Relaxed structures from a DFT study of the aqueous half-reaction [WF4(OH)(H2O)] + e⁻ ⇌ [WF4(OH)(H2O)]⁻

They can include metastable forms and fragments. Learned potentials proposed many of the starting structures.

A dissolved species (4 F, 3 H, 2 O and 1 W atoms, charge -1, triplet), relaxed in B3LYP-D4 in a continuum of water:
10
pbc="F F F"
W -0.141 0.491 0.473
F -1.234 2.002 -0.253
F -0.132 1.368 2.282
F -1.862 -0.393 0.873
F 1.443 1.533 -0.081
O 0.924 -0.986 1.195
O -0.167 -0.437 -1.524
H 1.149 -1.702 0.578
H 0.698 -0.617 -1.932
H -0.679 -1.26 -1.612

A dissolved species (4 F, 3 H, 2 O and 1 W atoms, charge -1, triplet), relaxed in B3LYP-D4 in a continuum of water:
10
pbc="F F F"
W -0.318 0.342 0.516
F 0.339 2.062 -0.2
F -1.835 1.27 1.454
F -0.773 -1.369 1.392
F 0.866 0.686 2.092
O -1.489 0.009 -1.018
O 1.363 -0.669 -0.48
H -1.097 -0.467 -1.769
H 1.702 -0.254 -1.292
H 1.242 -1.611 -0.694

A dissolved species (4 F, 3 H, 2 O and 1 W atoms, charge -1, triplet), relaxed in B3LYP-D4 in a continuum of water:
10
pbc="F F F"
W -0.303 -0.159 -0.425
F 0.377 -1.974 -0.037
F 0.642 -0.319 -2.181
F -0.844 1.646 -1.016
F -1.981 -0.932 -1.213
O 1.538 0.716 0.408
O -1.144 0.037 1.33
H 2.325 0.142 0.421
H 1.462 1.083 1.307
H -2.072 -0.24 1.405

A dissolved species (4 F, 3 H, 2 O and 1 W atoms, charge -1, triplet), relaxed in B3LYP-D4 in a continuum of water:
10
pbc="F F F"
W 0.078 0.485 0.245
F -0.515 2.352 0.691
F -1.015 -0.238 1.725
F 1.567 0.605 1.577
F 1.366 1.193 -1.075
O 0.765 -1.549 -0.254
O -1.347 0.277 -1.078
H 0.382 -1.934 -1.062
H 0.659 -2.226 0.437
H -1.941 1.035 -1.207

A dissolved species (4 F, 3 H, 2 O and 1 W atoms, charge -1, singlet), relaxed in B3LYP-D4 in a continuum of water:
10
pbc="F F F"
W 0.208 0.258 -0.168
F 1.44 -0.521 1.055
F -1.238 0.797 -1.277
F -0.249 1.709 1.184
F 0.691 -1.173 -1.527
O 1.431 1.685 -0.75
O -1.099 -1.408 0.399
H 1.326 2.469 -0.173
H -0.951 -2.29 0.013
H -1.557 -1.525 1.245

A dissolved species with 12 outer waters (4 F, 27 H, 14 O and 1 W atoms, charge -1, triplet), relaxed in B3LYP-D4 in a continuum of water:
46
pbc="F F F"
W -0.87 0.579 0.609
F -0.431 2.388 -0.078
F -2.686 1.302 1.137
F -1.243 -1.129 1.532
F -0.148 1.253 2.361
O -1.559 0.02 -1.138
O 1.06 -0.296 0.144
H -0.873 -0.231 -1.809
H 1.599 0.217 -0.531
H 0.997 -1.22 -0.241
O -2.17 -5.866 1.137
H -1.509 -6.481 0.786
H -1.935 -4.994 0.742
O 3.284 3.396 4.746
H 2.971 2.972 3.911
H 3.428 4.324 4.511
O 2.421 2.167 2.432
H 2.862 1.293 2.319
H 1.47 1.926 2.482
O -4.128 2.977 -0.451
H -3.868 2.586 -1.314
H -3.634 2.424 0.191
O 0.824 -2.656 -1.058
H -0.018 -3.049 -0.704
H 1.514 -3.324 -0.933
O -3.19 1.59 -2.713
H -2.584 2.122 -3.251
H -2.602 1.024 -2.157
O 2.152 3.247 -0.132
H 2.385 2.919 0.768
H 1.182 3.11 -0.161
O 0.406 -0.643 -2.978
H 0.639 -1.453 -2.476
H 1.089 0.002 -2.711
O 2.411 1.054 -1.686
H 3.332 0.768 -1.782
H 2.443 1.918 -1.191
O -1.531 -3.408 0.047
H -1.453 -2.699 0.72
H -2.223 -3.057 -0.567
O -3.345 -2.037 -1.489
H -2.776 -1.234 -1.401
H -3.362 -2.228 -2.439
O 3.209 -0.451 1.995
H 4.001 -0.606 1.458
H 2.461 -0.515 1.362

A dissolved species with 12 outer waters (4 F, 27 H, 14 O and 1 W atoms, charge -1, triplet), relaxed in B3LYP-D4 in a continuum of water:
46
pbc="F F F"
W 0.286 -0.06 1.775
F 0.967 1.783 1.572
F -1.495 0.712 2.439
F -0.297 -1.867 2.329
F 1.017 0.067 3.648
O -0.452 -0.219 -0.023
O 2.154 -0.82 1.021
H 0.136 -0.609 -0.719
H 2.496 -0.265 0.265
H 2.064 -1.746 0.632
O -2.358 1.257 -3.675
H -2.012 1.866 -4.345
H -2.028 1.609 -2.808
O 1.039 -1.259 -2.104
H 0.371 -1.151 -2.818
H 1.688 -0.528 -2.139
O -1.198 -1.2 -3.674
H -1.287 -1.628 -4.539
H -1.622 -0.306 -3.765
O 1.311 2.88 -0.897
H 1.261 2.689 0.061
H 0.397 2.667 -1.197
O -0.794 -3.825 0.466
H -0.721 -3.208 1.222
H -1.316 -3.315 -0.195
O 1.806 -3.121 -0.258
H 0.927 -3.478 0.017
H 1.585 -2.597 -1.062
O -1.756 1.744 4.945
H -2.64 2.139 4.96
H -1.671 1.364 4.045
O 3.661 -0.474 4.012
H 2.706 -0.28 3.894
H 3.954 -0.745 3.129
O -1.33 2.02 -1.287
H -1.052 1.165 -0.871
H -1.828 2.457 -0.557
O -2.252 -2.048 -1.171
H -1.944 -1.893 -2.09
H -1.81 -1.331 -0.668
O 2.83 0.632 -1.173
H 2.331 1.491 -1.152
H 3.748 0.859 -1.385
O -2.547 2.84 1.076
H -2.175 2.095 1.599
H -2.151 3.635 1.463
